compound & space group & case & method & remark & result \\
\hline
pseudomorphic Al0.25Ga0.75N on GaN(0001) & - & Ga atom (bonded to 3 N at 1.96 to 2.00 Å; 1.9 Å from the defect's centre; 3.5 Å into the Al0.25Ga0.75N from the interface at the N face (000-1) of GaN) at an N vacancy (charge 0; spin moment 1 μB; 4.1 Å into the Al0.25Ga0.75N from the interface at the N face (000-1) of GaN) in a stack & HSE06 ΔSCF & atoms' shifts narrowly missed their lab check; one small model of the interface; the alloy is an ordered stand-in; the mean of any spin-split line; includes this model's interface dipole & Ga 2p core-level shift (CLS) from the mean binding energy inside the GaN in the absence of the defect -0.23 eV \\
3-atom Pt cluster on the bare InP(110) surface & - & lowest form found, including any reaction with the surface & PBEsol & the same calculation in r2SCAN+rVV10 missed its lab check; may include a change of the surface itself; an atom lies within the surface; it reacts with the surface, and a lower structure may well be missing & ΔE per atom relative to bulk metal -0.27 eV \\
β-ZrF4(100) & - & ligand transfer F* + SOCl2 → Cl* + SOFCl, which hands Cl to a top Zr atom (originally bonded to 6 F), 1.54 nm² cell & transition-state theory on RPBE//r²SCAN+rVV10 & r2SCAN+rVV10 missed its lab check on barriers; a higher saddle may lie on the way; a lower path may exist & log10 of the rate of passing over the activation barrier in s⁻¹ per available site, gas reactant at 1 Torr, 150 °C -13.9; log10 of the rate of passing over the activation barrier in s⁻¹ per available site, gas reactant at 1 Torr, 250 °C -11.2; log10 of the rate of passing over the activation barrier in s⁻¹ per available site, gas reactant at 1 Torr, 350 °C -9.3 \\
monoclinic HfO2 & P21/c & Nb on Hf's site next to a vacancy of O, charge -3, spin 1, on the O site with 3 Hf at a mean 2.08 Å, about C1 symmetry, nucleus: Nb with 4 O at 2.10 to 2.24 Å and 1 Hf at 2.78 Å, part of the defect and with the most spin & HSE06 & the ground state is unsure & Voronoi spin population of the atom 1.506 electrons; site-projected net spin of s character (PAW sphere) 0.018 electrons; atomic p spin population ρ$_{p}$ (PAW sphere) 0.012 electrons; d-orbital spin population in the atom's PAW sphere 1.337 electrons \\
hydroxylated hexagonal La$_{2}$O$_{3}$(0001) (10.0 OH/nm²) & - & C atom (in C6H18N3Zr; bonded to 3 H and N; one of 6 alike) of the adsorbed product of the step O-H* + Zr(NMe2)4 → O-Zr(NMe2)3* + HNMe2, coverage 0.83 per nm² & r²SCAN on r²SCAN+rVV10 geometries & one of several forms of this termination; the surface is metastable, as it has a lower form; the product may have lower forms & initial-state Bader charge of C (no core hole) 0.38 e; max–min spread in initial-state C 1s chemical shifts among like atoms 0.39 eV \\
rutile tin dioxide & P4$_{2}$/mnm, no. 136 & rhodium substituting for tin ($\mathrm{Rh_{Sn}}$), charge +1, spin 1, about D2h symmetry, nucleus: Sn with 6 O at 2.05 to 2.14 Å, 3.72 Å from the atom with the most spin, mean of 4 alike & DD-PBE0 on HSE06 geometries & the isotropic part lacks core polarization & a$_{iso}$(¹¹⁹Sn) 25.8 MHz; A$_{dip}$(¹¹⁹Sn) (A∥ = A$_{iso}$ + 2A_dip) -0.87 MHz \\
cobalt (Co) & P6$_{3}$/mmc, no. 194 & [1$\bar{2}$10] step (for a miscut toward (10$\bar{1}$0)) on the (10$\bar{1}$1) surface, unreconstructed, terrace ending in a close pair of planes, one layer high, from the vicinal (20-21) surface with terraces 8.0 Å wide, lowest-energy edge termination in PBEsol, whose least coordinated atom is Co with 8 neighbours & RPBE on rescaled PBEsol geometries & the same calculation in r2SCAN+rVV10 missed its lab check; depends on the convention for the terraces' area, here their perpendicular projection & step energy per repeat unit along the edge 65 meV; step energy per unit length 26.0 meV/Å \\
gas-phase reaction Ru(C2H5)Cp(CO)2 + TiCl$_{4}$ → RuCpCl(CO)2 + Ti(C$_{2}$H$_{5}$)Cl$_{3}$ & - & - & transition-state theory with Eckart tunneling on r²SCAN-D4//ωB97X-D3(BJ) & not checked against measurements & log10 k$_{HPL}$ at 100 °C (k in cm³/molecule/s) -35.4; log10 k$_{HPL}$ at 200 °C (k in cm³/molecule/s) -31.1; log10 k$_{HPL}$ at 300 °C (k in cm³/molecule/s) -28.3; log10 k$_{HPL}$ at 400 °C (k in cm³/molecule/s) -26.4 \\
aqueous equilibrium [Co(SO$_{4}$)(H$_{2}$O)$_{5}$]⁺ + SO$_{4}$²⁻ ⇌ [Co(SO$_{4}$)$_{2}$(H$_{2}$O)$_{4}$]⁻ + H$_{2}$O & - & ligand, in any protonation state: sulfate & r²SCAN-D4/SMD//B3LYP-D4 with no outer waters & the same calculation in ωB97M-V/SMD missed its lab check; the method's mean absolute error on like measurements is 10.1 log units & log10 K$_{assoc}$ at T = 25 °C 17.3 \\
aqueous Si–N bond cleavage in Si(NH$_{2}$)$_{2}$F-N(SiH$_{3}$)$_{2}$ (Si3N4 cluster model) by H2O with the assistance of NH$_{3}$ & - & 3 further explicit waters, etchant at 1 mol/L, associative path & LC-ωPBE-D3(BJ)/SMD//B3LYP-D4 & this method missed its lab check; the change with temperature is unreliable; probably overstates the barrier, as another protonated group would leave first; ωB97M-V's Si-N barriers are far below those from measured etch rates & log10 of the Eyring rate constant per bond (s⁻¹) at 80 °C and 1 M etchant 2.1 \\
amorphous 1:3:6 indium-gallium-zinc oxide & - & Zn atom (bonded to 4 O; 3.77 Å from the defect) at an O vacancy (charge 0; the missing O was bonded to 1 Ga and 3 Zn; nearest metals Zn at 1.5 Å, Ga at 1.6 Å, Zn at 2.0 Å, Zn at 2.7 Å and Zn at 3.5 Å) & LAK on r²SCAN geometries & such values missed their lab check; a learned potential made the glass & ⁶⁷Zn quadrupole coupling C_Q (eQV_zz/h) 25.3 MHz \\
iridium monosilicide (IrSi) & Pnma, no. 62 & (001) surface plane, MnP-type structure, axes b < a < c, 18.8 Å slab, with a stepped cut in a cell of 5.54 × 6.50 Å, for the Si atom 2.20 Å below the outermost atom & r2SCAN & r2SCAN probably overstates the clean faces' magnetism & net Bader charge 1.54 e; nearest Si–Ir separation 2.355 Å \\
tetragonal germanium dioxide & - & complex of a vacant germanium site and tin substituting for germanium ($\mathrm{Va_{Ge}}$–$\mathrm{Sn_{Ge}}$), in the lowest form on its migration path & HSE06 & a rival form or path lies close; not checked against measurements & ΔV$_{rel}$ (q = -4, E$_{F}$ = E$_{V}$) 19.1 Å³; relaxation volume in charge state -4 with the Fermi level at the conduction band minimum -14.7 Å³ \\
SiFCH$_{3}$ adsorbed on the (110) facet of tetragonal-phase MoSi$_{2}$ terminated by molybdenum and silicon & - & - & optB88-vdW//rev-vdW-DF2 & the same calculation in rev-vdW-DF2 missed its lab check & reaction energy of formation from gaseous CH$_{4}$, SiH$_{4}$, HF and H$_{2}$ -1.69 eV \\
Ge–Ge bond scission in the Ge model cluster Ge(GeH$_{3}$)(OH)$_{2}$–GeH$_{3}$ by F⁻(aq) & - & 4 further explicit waters, etchant at 1 mol/L, associative path & ωB97M-V/SMD//B3LYP-D4 & this method missed its lab check; the change with temperature is unreliable; ωB97M-V's barriers for Ge and SiGe are far above those from measured etch rates & activation free energy at 80 °C (largest rise from the reactants or any earlier minimum) 121.2 kJ/mol; log10 of the Eyring rate constant per bond (s⁻¹) at 80 °C and 1 M etchant -5.1 \\
substitutional Ni on the Mo site with an adjacent H adatom in freestanding single-layer 2H-MoS$_{2}$ & - & - & rev-vdW-DF2 & not checked against measurements & formation energy when neutral (from fcc Ni, H2 gas and bcc Mo) 4.02 eV \\
W & Pm-3n & interstitial C, most stable site, C next to 5 W, C taken from diamond & r²SCAN+rVV10 on rescaled r²SCAN geometries & the same calculation in r2SCAN missed its lab check on heats of solution & energy of solution ΔE$_{sol}$ (ZPE not included) 1.94 eV \\
gas-phase ion-pair formation e⁻ + Sn(hmds)(OH) → Sn(hmds)⁺ + OH⁻ + e⁻ & - & hmds: bis(trimethylsilyl)amido & r²SCAN-D4//ωB97X-D3(BJ) & not checked against measurements & thermodynamic energy threshold E$_{thr}$ at 0 K 8.07 eV \\
amorphous Ga2O3 & - & reaction Ga-O + HCl → Ga-Cl + H-O of one molecule with one Ga-O bond, at one 2.03 Å bond picked for a low transition state, with the attacked Ga bonded to 5 O, and the leaving O to 4 Ga at angles of 92°, 94° and 138° to the bond & r²SCAN+rVV10 & a learned potential made the glass; other bonds change too; the molecule splits at another bond first & zero-point energy correction to the reaction energy (relative to the free gas and the empty glass) 0.19 eV \\
fluorinated rutile TiO$_{2}$(110) surface with 5.2 terminal and 5.2 bridging F atoms per nm² & - & etch step *TiF + HCl(g) → *TiF-Cl + H (on 1 O) (HCl splitting its H-Cl bond), 1.15 nm² cell & transition-state theory on HSE06-D3(BJ)//r²SCAN+rVV10 & not checked against measurements; sensitive to the slab's thickness; the surface is metastable, as it has a lower form & log10 of the rate of passing over the activation barrier in s⁻¹ per available site, gas reactant at 1 Torr, 25 °C -22.9; log10 of the rate of passing over the activation barrier in s⁻¹ per available site, gas reactant at 1 Torr, 250 °C -12.1; log10 of the rate of passing over the activation barrier in s⁻¹ per available site, gas reactant at 1 Torr, 600 °C -6.3; log10(k/s⁻¹) from the adsorbed state at 25 °C -17.7; log10(k/s⁻¹) from the adsorbed state at 250 °C -5.4 \\
fluorinated wurtzite ZnO(10$\bar{1}$0) (F coverage 11.9 nm⁻²) & - & surface O atom (bonded to 3 Zn; 2.7 Å below the adsorbate-free surface's top heavy atom) beside intact adsorbed pyridine, coverage 0.75 per nm² & r²SCAN+rVV10 & the surface is metastable, as it has a lower form; a bond of the surface opens & smallest bond length d(O–Zn) 1.87 Å; length of the longest oxygen–zinc bond 1.91 Å \\
the reaction Zn(C2H5)2* → Zn(C2H5)* + C2H5* on Mo(110) precovered with 10.7 F per nm² & - & 1.12 nm² cell & harmonic transition-state theory on rev-vdW-DF2 & this method missed its lab check on clean surfaces' barriers; the layer rearranges into a higher form than its reference, and a lower one may exist; an adsorbed state may be short-lived; the layer has a lower arrangement that the search missed; no saddle, as the path falls straight to the products; may be too fast, as any rise to the separated fragments isn't counted & log10 of the forward rate coefficient in s⁻¹ at 200 °C 9.9; log10 of the forward rate coefficient in s⁻¹ at 300 °C 10.3; log10 of the forward rate coefficient in s⁻¹ at 400 °C 10.6 \\
the reaction SiHCl3* → SiCl3* + H* on Si-terminated PtSi(011) (axes b < a < c) precovered with 3.8 CH2CHCH2 per nm² & - & 1.58 nm² cell & harmonic transition-state theory on RPBE//rev-vdW-DF2 & the barrier may be too high, as the path starts above the reactants' lowest state; may be too fast, as any rise to the separated fragments isn't counted; the reactant is unbound in this method, so this means little & log10 of the forward rate coefficient in s⁻¹ at 200 °C -1.2; log10 of the forward rate coefficient in s⁻¹ at 300 °C 1.1; log10 of the forward rate coefficient in s⁻¹ at 400 °C 2.8 \\
gaseous Si(NH2)(OMe) & - & name: amido(methoxo)silicon & binary-encounter-Bethe (BEB) theory on G0W0 levels//ωB97X-D3(BJ) & not checked against measurements & electron impact energy at maximum σ$_{ion}$ 74 eV \\
iridium oxide (IrO$_{2}$) & P4$_{2}$/mnm, no. 136 & vacancy-assisted potassium migration, on Ir's site, paired with a vacancy of Ir & optB86b-vdW on r²SCAN geometries & the same calculation in r2SCAN missed its lab check; a structure wasn't relaxed in its final electronic state; an upper bound & extrinsic diffusion activation energy (fixed vacancy concentration) 3.79 eV \\
an O vacancy with added NH near the interface of amorphous Al2O3 on amorphous InGaZnO4 & - & 6.4 Å into the amorphous InGaZnO4 from interface 1 & r2SCAN & one site in one model; a metastable level in HSE06; the glass itself may hold the carrier; the passivant doesn't stay bonded at the defect; the defect moves or rebonds away from this site; includes a wider rearrangement of the stack; an unsure charge correction; its depth differs with its charge; the same calculation in HSE06 missed its lab check & (+6/+5) charge transition level above the VBM of amorphous InGaZnO$_{4}$ 0.14 eV \\
amorphous Al2O3 on amorphous SiO2 & - & Al atom (bonded to 4 O at 1.71 to 1.83 Å; 3.0 Å from the defect's centre; 5.4 Å into the amorphous Al2O3 from the interface) at an O vacancy (charge 0; 5.2 Å into the amorphous Al2O3 from the interface) in a stack & HSE06 ΔSCF & atoms' shifts narrowly missed their lab check; one small model of the interface; the frozen core made Al's shifts 12% off in test molecules & Al 2p core-electron binding energy shift (ΔCEBE), zeroed at the interior average of the amorphous Al$_{2}$O$_{3}$ film without the defect 0.33 eV \\
amorphous 1:1:2 indium-gallium-zinc oxide & - & Ga atom (bonded to 4 O at 1.82 to 1.87 Å), defect-free, quenched sample 7 & LAK on r²SCAN geometries & such values missed their lab check; a learned potential made the glass & ⁷¹Ga quadrupole coupling C_Q (eQV_zz/h) -7.0 MHz \\
a-InZnO (In:Zn = 1:5) & - & O atom (bonded to 3 Zn; to 4 Zn without the defect; 2.51 Å from the defect) at interstitial H (charge +1; as a hydroxyl; nearest metals Zn at 2.4 Å, Zn at 2.4 Å, Zn at 2.6 Å, Zn at 2.6 Å and In at 2.7 Å) & r2SCAN & such values missed their lab check; a learned potential made the glass & ¹⁷O quadrupolar coupling constant C_Q 3.30 MHz; electric field gradient asymmetry parameter 0.18 \\
the reaction Ru(PhEt)(chd)* + O* → Ru(chd)* + cyclo[C(CH2CH3)(O)CHCHCHCHCH]* on Ru(0001) precovered with 5.0 O per nm² & - & 1.59 nm² cell, PhEt: ethylbenzene, chd: 1,3-cyclohexadiene & RPBE//rev-vdW-DF2 & only an estimate, as no saddle converged & activation energy relative to the separately adsorbed reactants 2.00 eV \\
SiHCl$_{3}$* → SiCl$_{3}$* + H* step on Si-terminated TaSi$_{2}$(10$\bar{1}$2) at a N(CH$_{3}$)$_{2}$ precoverage of 3.9 nm⁻² & - & 1.53 nm² cell & r²SCAN+rVV10//rev-vdW-DF2 & the same calculation in rev-vdW-DF2 missed its lab check on clean surfaces' barriers; the barrier may be too low, as DFT didn't follow the whole path & activation barrier relative to the adsorbed reactant 1.33 eV; E$_{a}$,app (from the gas-phase reactant) 0.98 eV \\
zincblende aluminum arsenide & - & vacant aluminum site ($\mathrm{Va_{Al}}$), net spin 2 μB at charge -1 and 1 μB at charge -2 & HISS & the spin is unsure; such values missed their lab check & spectral width of the emission at T = 0 K (e⁻ capture, initial q = -1) 0.18 eV; FWHM at 0 K of the luminescence from hole capture by a centre of charge -2 0.16 eV \\